DFT results

We ran r²SCAN on a dilute Cu dopant in Nb3Ga2 (space group P4/mbm) and found that its solution energy of Cu on the Nb site is 1.11 eV, its solution energy of Cu on the Nb site at saturation is 1.30 eV, its misfit volume of substitutional copper on the niobium sublattice is -3.5 Å3 and its solute–vacancy binding energy of Cu substituting for Nb is 0.65 eV.